First-principles data

At the LDA level, a sheet of TiS2 (on the lattice of TiSe2) shows a VBM depth below vacuum of 6.0 eV.
At the PBEsol level, vacancy-ordered double perovskite cesium hexachloroplatinate(IV) (space group Fm-3m, no. 225) (biaxially strained by +1.5% in the (001) plane) shows an energy difference ΔE with respect to the unstrained lattice of 0.569 meV per atom and a half-trace of the in-plane stress tensor (compression negative) of 0.277 GPa.
According to SCAN, VZr (space group Pm-3m, no. 221) (remark: not the ground state) has a magnetization M of 1.4 μ_B/atom.
According to PBEsol, TlBPAs (space group R3m, no. 160) (biaxially strained by -2% in the (11-20) plane) has a unit-cell parameter a of 3.709 Å, a lattice parameter c of 19.08 Å, a mass density of 6.901 g/cm³, an average nearest-neighbor distance of 2.125 Å, a shortest bond length from As to its first coordination sphere of 2.198 Å and a maximum first-shell bond length around arsenic of 2.269 Å.
At the PBEsol level, ordered Ga0.5Al0.5N (space group R3m, no. 160) (biaxially strained by +3% in the (11-20) plane) shows a cell volume per atom of 11 Å^3/atom.
According to SCAN, HfZr3O8 (space group P-42m) has a theoretical minimum direct energy gap of 4.775 eV.
According to PBEsol, a sheet of ordered MoSe0.5S1.5 (uniaxially strained by -1.6% along a shortest lattice vector) has an electron affinity χ of 4.0 eV.
According to rev-vdW-DF2, ordered W0.5Mo0.5Te2 (space group Cm, no. 8) (uniaxially strained by -1.6% along [010]) has a unit-cell parameter a of 14.35 Å, a unit cell dimension b of 3.485 Å, a lattice parameter c of 6.155 Å, a mass density of 8.622 g/cm³, an average nearest-neighbor distance of 2.727 Å and a shortest bond length from W to its first coordination sphere of 2.728 Å.
At the LAK level, Pb4SnSe5 (space group I4/mmm, no. 139) shows a cell volume per atom of 31 Å^3/atom.
According to EAM (force field), Fe3Co2Pd2 (space group R3m, no. 160) has a bulk modulus of 160 GPa.
According to WC, a sheet of AsSbSeTe2 has an electron affinity χ of 4.3 eV.
According to RPBE, In3Sb2As (space group P3m1, no. 156) (sheared by +1.5% between the [0001] and [11-20] axes) has an energy difference ΔE with respect to the unstrained lattice of 0.454 meV per atom and a shear stress component of 0.269 GPa.